Calculated properties

## La₃CoBi (space group I4/mcm, #140), (100) surface, 7.4 Å thick
HSE06 hybrid DFT results
remark: doubtful
mean density of states in a window of roughly ±0.2 eV centred on EF: 0.525 states/eV per atom

## HfWSi (space group Pnma, #62)
r2SCAN meta-GGA results
mean density of states in a window of roughly ±0.4 eV centred on EF: 0.373 states/eV per atom

## Cs2AuSb (space group Cmcm), neutral Sb-on-Au antisite, 32-atom cell, from the pure elements
DFT-LDA results
remark: doubtful: it includes the strain energy of another functional's geometry
E_f: 0.1 eV

## Rb₂NiSb₂, (100) slab, ≈7-Å-thick layer with the outermost Sb substituted by Bi, indices in the ordered crystal's lattice basis
HLE16 results
calculated Eg (direct): 0.644 eV